DFT results

DD-PBE0 on HSE06 geometries gives vanadium at the Al position in aluminum nitride AlN (charge 0, spin 1, about C3v symmetry, nucleus: Al with 4 N at 1.88 to 1.90 Å, 3.05 Å from the atom with the most spin, mean of 3 alike) (remark: the isotropic part lacks core polarization) a ²⁷Al isotropic hyperfine coupling constant of 8.53 MHz and a ²⁷Al dipolar hyperfine coupling b (A_∥ = a_iso + 2b) of 0.83 MHz.
DD-PBE0 on HSE06 geometries gives N_O–Y_Al in alpha-Al2O3 (charge 0, spin 1/2, about C1 symmetry, nucleus: Al with 5 O at 1.86 to 2.01 Å and 1 N at 1.99 Å, 1.99 Å from the atom with the most spin) (remark: the isotropic part lacks core polarization) a ²⁷Al isotropic hyperfine coupling constant of -15.0 MHz and a ²⁷Al dipolar hyperfine coupling b (A_∥ = a_iso + 2b) of 1.65 MHz.